We ran r2SCAN on the (0001) C40 TaGe2 surface (11.2 Å film) and found that its surface energy is 1.85 J/m².
We ran PET-OMAD-S (machine-learned potential) on a (100)-oriented surface of niobium titanium carbide Nb2Ti3C5 in C2/m (4.4 Å film) and found that its surface energy is 4.08 J/m².
When a (100)-oriented surface of YPt2Cu intermetallic in I4/mmm (4.1 Å film) is calculated with HSE03 (remark: doubtful: it includes the strain energy of another functional's geometry), the surface energy is 1.50 J/m².
We ran HSE12s on the (11-20) surface of IrRh2Pt in R-3m (6.8 Å film) (remark: doubtful: it includes the strain energy of another functional's geometry) and found that its surface energy is 2.56 J/m².
When the (110) surface of TiTaWRu in P4mm (8.9 Å film) is calculated with PET-MAD-S 1.6 (machine-learned potential), the surface energy is 3.00 J/m².
We ran r2SCAN on a (010)-oriented surface of gold tin antimonide AuSn3Sb in P21/c (4.5 Å film) and found that its surface energy is 0.34 J/m².
We ran HSEsol+SOC on the (11-20) surface of BaSrRhGe in R3m (8.6 Å film) (remark: doubtful: it includes the strain energy of another functional's geometry) and found that its surface energy is 0.59 J/m².
We ran HSE06 on the (101) surface of NbCu2 in I4/mmm (10.5 Å film) (remark: doubtful: it includes the strain energy of another functional's geometry) and found that its surface energy is 1.98 J/m².
When a (11-20)-oriented surface of YGa3Al2 intermetallic in P-3m1 (9.0 Å film) is calculated with HSE06 (remark: doubtful: it includes the strain energy of another functional's geometry), the surface energy is 1.04 J/m².
We ran OFR2 on a (110)-oriented surface of lanthanum yttrium chromium nitride LaYCrN4 in P21/m (7.6 Å film) (remark: doubtful: it includes the strain energy of another functional's geometry) and found that its surface energy is 1.20 J/m².
When the (010) In2GaP2As surface in Cm (4.1 Å film) is calculated with HSE06, the surface energy is 0.51 J/m².
When the (100) ordered In0.6Al0.4Sb surface in Imm2 (9.0 Å film) is calculated with PBEsol, the surface energy is 0.50 J/m².
We ran HSE06 on a (001)-oriented surface of niobium germanide NbGe in P213 (7.6 Å film) (remark: doubtful: it includes the strain energy of another functional's geometry) and found that its surface energy is 1.90 J/m².
We ran mBEEF on the (11-20) ordered Ta0.5Nb1.5CN surface in P-6m2 (6.0 Å film) (remark: doubtful: it includes the strain energy of another functional's geometry) and found that its surface energy is 2.75 J/m².
When the (11-20) KAsF6 surface in R-3m (15.0 Å film) is calculated with PET-MAD-S 1.6 (machine-learned potential), the surface energy is 0.12 J/m².
We ran rev-vdW-DF2 on a (110)-oriented surface of LiNbIrAl intermetallic in F-43m (10.8 Å film) (remark: doubtful: it includes the strain energy of another functional's geometry) and found that its surface energy is 2.37 J/m².